ωB97M(2)//PBE0-D3(BJ) run on gas-phase reaction RhCp(CO)(NMe3) → RhCp(NMe3) + CO (remark: not checked against measurements) finished: bond dissociation enthalpy at 298 K = 238.0 kJ/mol
CCSD(T)//PBE0-D3(BJ) run on gas-phase reaction Zr(NMe2)4(OH2) → Zr(NMe2)4 + H2O (remark: not checked against measurements) finished: bond dissociation enthalpy at 298 K = 30.3 kJ/mol
r2SCAN-D4//PBE0-D3(BJ) run on gas-phase reaction SiMe3(NH2) → SiMe3 + NH2 (remark: not checked against measurements) finished: bond dissociation enthalpy at 298 K = 425.0 kJ/mol
CCSD(T)//PBE0-D3(BJ) run on gas-phase reaction AlMeCl2(py) → AlMeCl2 + pyridine, py: pyridine finished: bond dissociation enthalpy at 298 K = 147.2 kJ/mol
ωB97M-V//PBE0-D3(BJ) run on the gas-phase reaction Si(OMe)3(dmae) → Si(OMe)3 + dmae, dmae: 2-dimethylaminoethoxo (remark: not checked against measurements) finished: bond dissociation enthalpy at 298 K = 525.3 kJ/mol, free energy change ΔG for the reaction at 298 K, 1 bar = 463 kJ/mol, free energy change ΔG for the reaction at 500 K, 1 bar = 418 kJ/mol, free energy change ΔG for the reaction at 700 K, 1 bar = 374 kJ/mol
ωB97M(2)//PBE0-D3(BJ) run on gas-phase reaction WOF4(NCMe) → WOF4 + MeCN, NCMe: acetonitrile (remark: this method missed its lab check) finished: bond dissociation enthalpy at 298 K = 77.6 kJ/mol
PBE0-D3(BJ) run on the gas-phase reaction CuCp(PF3) → CuCp + PF3 (remark: this method missed its lab check) finished: bond dissociation enthalpy at 298 K = 189.3 kJ/mol, ΔS(298 K, 1 bar) for the reaction = 174 J/(mol K)
CCSD(T)//PBE0-D3(BJ) run on the gas-phase reaction SnHMe3 → SnMe3 + H finished: bond dissociation enthalpy at 298 K = 323.1 kJ/mol
CCSD(T)//PBE0-D3(BJ) run on gas-phase reaction Mg(OMe)2 → Mg(OMe) + OMe (remark: not checked against measurements) finished: bond dissociation enthalpy at 298 K = 398.9 kJ/mol
r2SCAN-D4//PBE0-D3(BJ) run on the gas-phase reaction Al(NH2)2(NMe2) → Al(NH2)2 + NMe2 (remark: not checked against measurements) finished: bond dissociation enthalpy at 298 K = 354.8 kJ/mol
r2SCAN-D4//PBE0-D3(BJ) run on gas-phase reaction Al(dmp)3 → Al(dmp)2 + dmp, dmp: 3-dimethylaminopropyl (remark: not checked against measurements) finished: bond dissociation enthalpy at 298 K = 300.4 kJ/mol
ωB97M(2)//PBE0-D3(BJ) run on gas-phase reaction RhBr2 → RhBr + Br (remark: not checked against measurements; spin-orbit coupling is treated only roughly) finished: bond dissociation enthalpy at 298 K = 253.6 kJ/mol
CCSD(T)//PBE0-D3(BJ) run on gas-phase reaction Te(NMe2) → Te + NMe2 (remark: not checked against measurements; spin-orbit coupling is treated only roughly) finished: bond dissociation enthalpy at 298 K = 185.4 kJ/mol
r2SCAN-D4//PBE0-D3(BJ) run on gas-phase reaction CF4 → CF3 + F finished: bond dissociation enthalpy at 298 K = 525.0 kJ/mol
ωB97M(2)//PBE0-D3(BJ) run on gas-phase reaction ZnMe(acac) → ZnMe + acac, acac: acetylacetonato (remark: not checked against measurements) finished: bond dissociation enthalpy at 298 K = 416.0 kJ/mol
ωB97M-V//PBE0-D3(BJ) run on the gas-phase reaction AlMe2(NMe2) → AlMe2 + NMe2 (remark: not checked against measurements) finished: bond dissociation enthalpy at 298 K = 405.5 kJ/mol, free energy change ΔG for the reaction at 298 K, 1 bar = 350 kJ/mol, free energy change ΔG for the reaction at 500 K, 1 bar = 312 kJ/mol, free energy change ΔG for the reaction at 700 K, 1 bar = 275 kJ/mol
r2SCAN-D4//PBE0-D3(BJ) run on gas-phase reaction SnMe3(OH) → SnMe2(OH) + Me finished: bond dissociation enthalpy at 298 K = 258.2 kJ/mol
ωB97M-V//PBE0-D3(BJ) run on the gas-phase reaction Ti(tBu)(OMe)3 → Ti(OMe)3 + tBu (remark: unsure, as CCSD(T) disagrees) finished: bond dissociation enthalpy at 298 K = 193.6 kJ/mol, free energy change ΔG for the reaction at 298 K, 1 bar = 125 kJ/mol, free energy change ΔG for the reaction at 500 K, 1 bar = 77 kJ/mol, free energy change ΔG for the reaction at 700 K, 1 bar = 30 kJ/mol
CCSD(T)//PBE0-D3(BJ) run on gas-phase reaction Si(CH2tBu)(OMe)3 → Si(OMe)3 + CH2tBu finished: bond dissociation enthalpy at 298 K = 394.3 kJ/mol
ωB97M(2)//PBE0-D3(BJ) run on gas-phase reaction Hf(iBu)Cl3 → HfCl3 + iBu (remark: not checked against measurements) finished: bond dissociation enthalpy at 298 K = 315.7 kJ/mol
ωB97M-V//PBE0-D3(BJ) run on the gas-phase reaction ZrCl3(NHEt) → ZrCl3 + NHEt (remark: not checked against measurements) finished: bond dissociation enthalpy at 298 K = 392.6 kJ/mol, free energy change ΔG for the reaction at 298 K, 1 bar = 343 kJ/mol, free energy change ΔG for the reaction at 500 K, 1 bar = 307 kJ/mol, free energy change ΔG for the reaction at 700 K, 1 bar = 272 kJ/mol
r2SCAN-D4//PBE0-D3(BJ) run on gas-phase reaction LaCl3(NMe3) → LaCl3 + NMe3 (remark: not checked against measurements) finished: bond dissociation enthalpy at 298 K = 132.9 kJ/mol
ωB97M(2)//PBE0-D3(BJ) run on the gas-phase reaction SnMe3(NSi2H6) → SnMe3 + NSi2H6, NSi2H6: disilylamido (remark: not checked against measurements) finished: bond dissociation enthalpy at 298 K = 377.7 kJ/mol
ωB97M-V//PBE0-D3(BJ) run on gas-phase reaction SnMe3(SH) → SnMe3 + SH (remark: not checked against measurements) finished: bond dissociation enthalpy at 298 K = 325.0 kJ/mol, free energy change ΔG for the reaction at 298 K, 1 bar = 283 kJ/mol, free energy change ΔG for the reaction at 500 K, 1 bar = 254 kJ/mol, free energy change ΔG for the reaction at 700 K, 1 bar = 225 kJ/mol